When a sheet of BiSb3Te6 in Cm (1 layer) is calculated with HSE, the electron affinity is 4.14 eV. We ran WC on the (11-20) surface plane of InGaSb2 (indium gallium antimonide) in P3m1 (8.9 Å film) and found that its electron affinity is 3.70 eV. When a sheet of SnGeSSe in Pm (4 layers) is calculated with rVV10 (remark: doubtful), the electron affinity is 4.39 eV. We ran HSE06@PBE on the (100) surface of GeSiO4 in P21 (13.2 Å film) and found that its electron affinity is 4.93 eV. We ran PBE+D3 on the (11-20) surface plane of GaAlN2 (gallium aluminum nitride) in P3m1 (6.3 Å film) and found that its electron affinity is 3.57 eV. We ran r2SCAN+D3(BJ) on a freestanding sheet of TiSn2S6 (titanium tin sulfide) in C2/m (2 layers) and found that its electron affinity is 5.89 eV. We ran GGA-PBE on the (11-20) surface plane of SnGeSi4 in P3m1 (4.0 Å film, hydrogen-capped) and found that its electron affinity is 3.07 eV. We ran PW91 on the (11-20) surface of Sc2O3 in R3m (6.8 Å film) and found that its electron affinity is 1.89 eV. Measurements on BN (cubic, F-43m) find an electron affinity of -0.3 eV. When the (110) surface plane of c-BN (11.5 Å film) is calculated with HSE06@PBE, the electron affinity is 3.61 eV. When a freestanding sheet of NbWS4 (niobium tungsten sulfide) in Pm (1 layer) is calculated with PBE+D3(BJ), the electron affinity is 5.77 eV. We ran HSE06@PBE on a freestanding sheet of BiSbSeTe2 in C2/m (1 layer) and found that its electron affinity is 4.13 eV. Experiment gives SiO2 (amorphous) an electron affinity of 0.9 eV (298 K). When the (100) surface plane of low cristobalite (SiO2) (10.1 Å film) is calculated with revTPSS, the electron affinity is 4.51 eV.